## HfRuTe in F-43m
DFT-PBEsol results
remark: doubtful: two programs disagree under PBEsol
volume: 20.3 Å³/atom

## CdSe in R3m
DFT-PBEsol results
calculated smallest direct gap: 0.526 eV
measured: CdSe (hexagonal, P63mc): band gap 1.7 eV

## Fe3Pt3Sb2As in #174, lattice fixed to that of Fe3Ni3Sb2As
PBEsol+SOC results
net moment: 0.74 μB/atom

## Heusler ZrPd2Al in #225
MS-B86bl results
energy of formation: -0.88 eV/atom